orthorhombic magnesium silicon nitride (Pna21, No. 33), neutral N monovacancy (site 1 of 2), supercell of 32 atoms by PBE0+D4 -> calculated occupied-unoccupied gap 2.069 eV, total spin magnetic moment of the cell 1 Bohr magnetons, largest on-site spin moment 0.067 Bohr magnetons
tantalum pentoxide (Cmmm, No. 65), Mo atom occupying a Ta lattice site, sublattice concentration 1/8 by PBE0@PBE -> calculated occupied-unoccupied gap 2.338 eV, total spin magnetic moment of the cell 1 Bohr magnetons, largest on-site spin moment 0.763 Bohr magnetons
In3GaTeSe3 (P3m1, No. 156), neutral Se monovacancy (site 1 of 3), supercell of 32 atoms by DFT-LDA -> calculated occupied-unoccupied gap 0.199 eV
trigonal tellurium (P3121, No. 152) by GGA-PBE -> calculated occupied-unoccupied gap 0.190 eV, calculated widest band gap in the vicinity of the Fermi level 0.206 eV [experimental value: band gap 0.33 eV (0 K)]
Ge2Si7C3 (Cm, No. 8), As atom occupying a Ge lattice site (4-fold site), sublattice concentration 1/6 by DFT-LDA -> calculated occupied-unoccupied gap 0.000 eV
In6AlP3Sb4 (Cm) by GGA-PBEsol -> calculated occupied-unoccupied gap 0.000 eV
WMoS2Te2 (P-6m2, No. 187) by PW91 -> calculated occupied-unoccupied gap 0.000 eV
Pb5Sn2S4Se3 (Imm2, No. 44) by GGA-PBE -> calculated occupied-unoccupied gap 0.043 eV
In3As2Sb (P3m1), neutral As vacancy (site 1 of 4), 36-atom cell by DFT-LDA -> calculated occupied-unoccupied gap 0.000 eV
Cd4Hg2S3Se3 (P3m1, No. 156) by GGA-PBE -> calculated occupied-unoccupied gap 0.043 eV
silicon diselenide (Ibam, No. 72), Cl atom occupying a Se lattice site, doped with 25% chlorine by HSE06@PBE -> calculated occupied-unoccupied gap 1.142 eV, total spin magnetic moment of the cell 1 Bohr magnetons, largest on-site spin moment 0.226 Bohr magnetons
In2PN (P-4m2, No. 115) by r²SCAN -> calculated occupied-unoccupied gap 0.000 eV
SiGe (Cm, No. 8), neutral Ge monovacancy (site 4 of 6), supercell of 36 atoms by revPBE -> calculated occupied-unoccupied gap 0.000 eV
copper indium diselenide (P-4m2, No. 115), Sn atom occupying an In lattice site, sublattice concentration 1/8 by r²SCAN+rVV10 -> calculated occupied-unoccupied gap 0.000 eV
SnPtS2Te2 (Cm, No. 8), Br atom occupying a Te lattice site (site 3 of 3), sublattice concentration 1/8 by PBE0 (remark: doubtful: the step to a band edge, which was taken from another method's bands, may not hold here) -> calculated occupied-unoccupied gap 0.000 eV
Ga6AsSb5 (Cm), Si substituting for Ga (site 6 of 6), 1 in 18 by r²SCAN -> calculated occupied-unoccupied gap 0.000 eV